Calculated properties

Compound & Case & Theory & Remark & E$_B$(Rh 3d5/2) (E$_F$ = 0, calibrated to one experimental line) [eV] & Rh 3d5/2 relative binding energy (substrate line set to zero) [eV] \\
\hline
clean (111) surface of rhodium & surface Rh atom (bonded to 9 Rh, and to S of the adsorbate; 0.1 Å above the adsorbate-free surface's top heavy atom; one of 2 alike) beside intact adsorbed BuSH, θ = 1.01 nm⁻² & PBEsol ΔSCF on r²SCAN+rVV10 geometries & its lab check passed, but had no case like this; at best metastable, as a reacted form is lower & 307.04 & -0.17 \\